Crystal; Symmetry; System; Functional; Remark; Result
VGa; Cmcm; -0.75% biaxial strain in the (001) plane; GGA-PBEsol; -; "average DOS within approximately ±0.2 eV of the Fermi level 0.539 states/eV per atom; mean Fermi velocity ⟨vF⟩ 2.775 10⁵ m/s; elastic strain energy 1.124 meV/atom; average in-plane stress (tensile positive) -1.900 GPa"
LaN; P63/mmc; on the lattice of YN; SCAN+rVV10; -; "average DOS within approximately ±0.2 eV of the Fermi level 0.208 states/eV per atom; mean Fermi velocity ⟨vF⟩ 3.620 10⁵ m/s"
AlB2-type NbB2; P6/mmm; +2.4% shear strain between [11-20] and [0001]; MS-B86bl; -; "average DOS within approximately ±0.2 eV of the Fermi level 0.337 states/eV per atom; mean Fermi velocity ⟨vF⟩ 8.356 10⁵ m/s; elastic strain energy 3.911 meV/atom; shearing stress 5.574 GPa"
TaRuAl; P-62m; -; r2SCAN+rVV10; -; average DOS within approximately ±0.2 eV of the Fermi level 0.386 states/eV per atom
PtNi3; R-3m; -; HISS; -; "average DOS within approximately ±0.2 eV of the Fermi level 0.171 states/eV per atom; spin polarisation near the Fermi level 37.82 %; maximum atom-resolved spin moment 1.197 μ_B"
ScAu2Al; Fm-3m; -; HSE06 hybrid DFT; -; "average DOS within approximately ±0.2 eV of the Fermi level 0.366 states/eV per atom; mean Fermi velocity ⟨vF⟩ 8.462 10⁵ m/s"
W2VSi2Ge; Cmmm; -; SG4; -; average DOS within approximately ±0.2 eV of the Fermi level 0.667 states/eV per atom
Pt2CuZn; Pmmm; -; TM; -; "average DOS within approximately ±0.2 eV of the Fermi level 0.354 states/eV per atom; mean Fermi velocity ⟨vF⟩ 7.068 10⁵ m/s"
Y4SiSeS2; P2/m; -; rSCAN; -; average DOS within approximately ±0.2 eV of the Fermi level 0.327 states/eV per atom
Ni6SnSb; P-6m2; -; HSE06 hybrid DFT; -; average DOS within approximately ±0.2 eV of the Fermi level 0.378 states/eV per atom
Mo2PtNi; Pmmm; -; vdW-DF; -; "average DOS within approximately ±0.2 eV of the Fermi level 0.978 states/eV per atom; mean Fermi velocity ⟨vF⟩ 3.251 10⁵ m/s"
Zn4OTe3; P-43m; +3% biaxial strain in the (001) plane, other dimensions held; r2SCAN meta-GGA; -; "average DOS within approximately ±0.2 eV of the Fermi level 0.137 states/eV per atom; elastic strain energy 16.66 meV/atom; average in-plane stress (tensile positive) 3.562 GPa"
SrIrGe2; R-3m; +2.25% biaxial strain in the (0001) plane; vdW-DF3-opt1; -; "average DOS within approximately ±0.2 eV of the Fermi level 0.673 states/eV per atom; mean Fermi velocity ⟨vF⟩ 4.025 10⁵ m/s; elastic strain energy 12.74 meV/atom; average in-plane stress (tensile positive) 4.480 GPa"
YAlSi2; P-3m1; -; GGA-PBEsol; doubtful; average DOS within approximately ±0.2 eV of the Fermi level 0.279 states/eV per atom
Zr2Co; I4/mcm; -; TPSS; -; average DOS within approximately ±0.2 eV of the Fermi level 1.139 states/eV per atom
Ti3SnH; Pm-3m; -; PBEsol+SOC; -; average DOS within approximately ±0.2 eV of the Fermi level 1.208 states/eV per atom
Zr2ZnN; Cmcm; -; r2SCAN meta-GGA; -; average DOS within approximately ±0.2 eV of the Fermi level 0.449 states/eV per atom
Ni2PdS4; Cmmm; at 12 GPa; GGA-PBEsol; -; average DOS within approximately ±0.2 eV of the Fermi level 0.551 states/eV per atom
Sc3Zn2In; P4/mmm; -; TM; -; average DOS within approximately ±0.2 eV of the Fermi level 0.757 states/eV per atom
CaZrPt2; P4/mmm; -; GGA-PBEsol; doubtful; "average DOS within approximately ±0.2 eV of the Fermi level 0.562 states/eV per atom; mean Fermi velocity ⟨vF⟩ 5.171 10⁵ m/s"
TaNi; P4/nmm; +1.5% biaxial strain in the (001) plane, other dimensions held; GGA-PBEsol; -; "average DOS within approximately ±0.2 eV of the Fermi level 0.566 states/eV per atom; mean Fermi velocity ⟨vF⟩ 4.326 10⁵ m/s; elastic strain energy 9.632 meV/atom; average in-plane stress (tensile positive) 7.023 GPa"
CaSc2Pt3; P4/mmm; -; WC; -; average DOS within approximately ±0.2 eV of the Fermi level 0.550 states/eV per atom
La4O; Pm-3m; -1.6% biaxial strain in the (110) plane; GGA-PBEsol; -; "average DOS within approximately ±0.2 eV of the Fermi level 1.038 states/eV per atom; elastic strain energy 5.014 meV/atom; average in-plane stress (tensile positive) -1.914 GPa"
HfTiZnIn; P4mm; -; DFT-LDA; -; "average DOS within approximately ±0.2 eV of the Fermi level 0.913 states/eV per atom; mean Fermi velocity ⟨vF⟩ 2.725 10⁵ m/s"